Computed values

* triclinic ScGeTe4 (No. 2), (10-1) facet: r2SCAN+D4 γ_surf 0.23 J/m^2
* cubic tin dioxide (No. 205), (312) facet: r²SCAN γ_surf 1.58 J/m^2
* CsGeB3O7 (Pna21), (110) surface: r²SCAN γ_surf 0.49 J/m^2
* orthorhombic Mg3Au2Zn (No. 65), (131) facet: r²SCAN γ_surf 0.86 J/m^2
* triclinic Al23B50 (No. 2), (001) facet: r²SCAN γ_surf 2.10 J/m^2
* monoclinic La3Cu2In3 (No. 12), (100) facet: r²SCAN γ_surf 0.73 J/m^2
* Pd2TiIn (Fm-3m), (331) surface: r²SCAN γ_surf 1.53 J/m^2
* hexagonal Cu3In (No. 194), (10-10) facet: r²SCAN γ_surf 0.98 J/m^2
* cubic TiTa2Mo (No. 216), (331) facet: r²SCAN γ_surf 2.56 J/m^2
* orthorhombic Ca7Tl3O2 (No. 65), (010) facet: r2SCAN+rVV10 γ_surf 0.80 J/m^2
* cubic Rb2KAlF6 (No. 225), (100) facet: r²SCAN γ_surf 0.45 J/m^2
* orthorhombic nickel orthovanadate (No. 64), (111) facet: r²SCAN γ_surf 1.15 J/m^2
* rhombohedral PdTiF6 (No. 148), (10-11) facet: r²SCAN γ_surf 0.45 J/m^2
* monoclinic Mg2Sn2As3P (No. 5), (101) facet: r²SCAN γ_surf 0.72 J/m^2
* Na3Ga3Te2O12 garnet, (110) facet: r²SCAN (remark: perhaps lowered by a distortion) γ_surf 1.58 J/m^2
* Fe2Ni (Cmcm), (131) surface: r²SCAN γ_surf 2.23 J/m^2
* tetragonal In2SnS (No. 122), (110) facet: r2SCAN+rVV10 γ_surf 0.50 J/m^2
* orthorhombic Er4O4S3 (No. 38), (013) facet: r2SCAN+rVV10 γ_surf 1.20 J/m^2
* Fe5Co3 (Im-3m), (100) surface: r²SCAN γ_surf 2.92 J/m^2
* tetragonal CuGa2AsTe2 (No. 119), (100) facet: r2SCAN+rVV10 γ_surf 0.65 J/m^2
* orthorhombic lithium metathiogermanate (No. 36), (310) facet: r²SCAN γ_surf 0.41 J/m^2
* monoclinic calcium gallogermanate (No. 5), (311) facet: r²SCAN γ_surf 1.08 J/m^2
* hexagonal LuMgAg (No. 189), (21-30) facet: r²SCAN γ_surf 1.15 J/m^2
* monoclinic Ag5Au4Zn2 (No. 10), (101) facet: r²SCAN γ_surf 0.94 J/m^2
* tetragonal Sc2Ni2In (No. 127), (111) facet, nonmagnetic calculation: r2SCAN+rVV10 γ_surf 1.70 J/m^2
* orthorhombic Ca2MgPd2 (No. 71), (001) facet: r²SCAN γ_surf 0.79 J/m^2
* monoclinic CuGaTeS (No. 9), (110) facet: r2SCAN+rVV10 γ_surf 0.59 J/m^2
* FeCo4Al3 (Im-3m), (321) surface: r²SCAN γ_surf 2.66 J/m^2
* tetragonal Zr4FePt (No. 97), (100) facet: r²SCAN γ_surf 1.93 J/m^2
* tetragonal TiNi6Ga (No. 123), (111) facet, nonmagnetic calculation: GGA-PBEsol γ_surf 2.58 J/m^2
* CuNi4S8 (F-43m), (100) surface: r²SCAN γ_surf 0.42 J/m^2
* orthorhombic Pt7Cu5 (No. 25), (011) facet: r2SCAN+rVV10 γ_surf 2.12 J/m^2